Computed values

compound, space group, theory, result
In3AlP4, P-43m, r2SCAN, P-site field-gradient asymmetry parameter 0.00
MgCu2AsSe4, I-42m, r2SCAN, As-site field-gradient asymmetry parameter 0.00; abs(CQ) for As 16.6 MHz; highest pure quadrupole resonance frequency of arsenic 8.32 MHz; selenium electric field gradient (Vzz) 29.9 ×10²¹ V/m²; Se-site field-gradient asymmetry parameter 0.14